Computed values

[our DFT code (PBEsol)] BN: monolayer hexagonal BN with 1 C, 1 N and 1 H added, structure 2cfa7b: energy change from the start = -0.65 eV
[r²SCAN+rVV10] potassium tetrahydridozincate (space group P2₁/m, No. 11): density ρ = 2.05 g/cm³, ΔE vs. competing phases = 29 meV/atom, cohesion energy = 2.14 eV atom⁻¹
[our DFT code (PBEsol)] Si: the Si(001) surface with 2 Sn and 1 H added, structure 6d83c8: energy change from the start = -0.45 eV
[learned potential, on a structure that it relaxed and DFT didn't] Ni₂La₃B₂N₃(001) (space group I4/mmm, No. 139): MLIP adsorption energy E_ads of H at the MLIP-relaxed geometry = -0.26 eV, energy of adsorption of CH₃ from a machine-learning force field (MLFF) at the MLFF-relaxed geometry = 0.66 eV, adsorption energy difference E_ads(H) − E_ads(CH₃) from MLIP relaxations = -0.92 eV
[r²SCAN+rVV10] Bi₂Ca₄Se (space group Cc, No. 9): density ρ = 5.25 g/cm³, ΔE vs. competing phases = 37 meV/atom, cohesion energy = 3.76 eV atom⁻¹
[r2SCAN] Be₂CuO₂F (space group P6₃/mmc, No. 194): atomic volume = 8 Å^3/atom
[r2SCAN] AlMgH₅ (space group C2/c, No. 15): density ρ = 1.42 g/cm³, ΔE vs. competing phases = 19 meV/atom, cohesion energy = 2.56 eV atom⁻¹
[r²SCAN+rVV10] TlCsF₂ (space group P2₁/c, No. 14): atomic volume = 24 Å^3/atom
[vdW-DF3-opt2] TlSbO3 (space group P-31c): density ρ = 6.94 g/cm³, ΔE vs. competing phases = -84 meV/atom
[r2SCAN] InNi₆Sb (space group Fm3̄m, No. 225) (remark: the magnetic order is undecided): magnetic moment per atom = 0.0 μB per atom
[r2SCAN] AlTm₂Si₂(112) (space group Immm, No. 71): γ_surf = 1.4 J m-2
[RPBE] Cu(111) surface under +2% strain at 235 °C and 10000 Pa: minimum energy change for swapping with a second-layer atom = 0.00 eV, E_a(O + H) = 1.05 eV
[PBE] PtLi (space group Pm3̄m, No. 221): density ρ = 13.04 g/cm³, ΔE vs. competing phases = 131 meV/atom, cohesion energy = 4.06 eV atom⁻¹, total density of states (TDOS) at E_F = 0.36 per eV per atom
[r²SCAN+rVV10] CsCl-type rubidium chloride: computed minimum direct energy gap = 5.95 eV; vs lab value: RbCl (rocksalt, Fm-3m): band gap = 8.2 eV (80 K, direct, Γ15(3/2)-Γ1 interband threshold, optical absorption)
[r2SCAN] Pt2Ge (space group I4/mmm): atomic volume = 17 Å^3/atom
[our DFT code (PBE)] Mo Σ5(310) with B and O: GB energy = -1.24 J m-2, grain-boundary embrittlement energy E_emb = 0.655 eV per solute, grain boundary excess volume per unit area = 0.534 Å
[r2SCAN] Ga₂MgBaC₆ (space group P6mm, No. 183): atomic volume = 14 Å^3/atom
[PET-MAD, by classical dynamics] CaBaH₄ (space group Pmc2₁, No. 26), element: H, temperature: 600, vacancies: 2 (remark: an upper limit): log₁₀ D*(H) (value or upper bound, 600 K, 2% H vacancies, uMLIP MD) = -5.79 cm²/s, base-10 logarithm of the hydrogen ion conductivity (or its upper limit) at 600 K with 2% vacancies on the hydrogen sublattice from molecular dynamics using a universal machine-learning potential = -0.38 S/cm
[r2SCAN] Ca4Cu2ZnSi3 (space group P21/m): density ρ = 3.28 g/cm³, ΔE vs. competing phases = 16 meV/atom, cohesion energy = 3.60 eV atom⁻¹, total density of states (TDOS) at E_F = 0.19 per eV per atom
[VASP (PBEsol with hybrid band edges)] B-doped diamond (C) with a dopant concentration of 10^20.4 cm⁻³, annealed at 575 °C after growth at 1700 °C and a hydrogen pressure of 10^−3 bar (remark: hydrogen from H2 or its compound with the anion, whichever gives it the lower chemical potential): log₁₀ of the valence-band hole concentration in cm⁻³ = 19.18, base-10 logarithm of the equilibrium solubility in cm⁻³ = 19.76, supersaturation Δμ = 0.491 eV
[r²SCAN+rVV10] GdOI (space group Pmmn, No. 59): exfoliation energy normalised by in-plane area = 13.5 meV/Å²
[r2SCAN] ThIr2B2C (space group I4/mmm): atomic volume = 13 Å^3/atom
[r²SCAN+rVV10] CoLaGe (space group P4/nmm, No. 129): density ρ = 7.28 g/cm³, ΔE vs. competing phases = 38 meV/atom, cohesion energy = 5.03 eV atom⁻¹, total density of states (TDOS) at E_F = 0.41 per eV per atom
[r2SCAN] NaKSO₄ (space group P3m1, No. 156): magnetic moment per atom = 0.0 μB per atom